* MgZn5STe5 in Pm: DFT-r2SCAN hole mass (harmonic mean over directions) 0.280 m_e
* Mg$_{2}$VBr$_{6}$ in C2/m, two-dimensional structure, 2 layers: r2SCAN+D3(BJ) (remark: doubtful: differences from other cells or methods may come from unequal k-meshes, smearings or other settings) hole mass (harmonic mean over directions) 3.711 m_e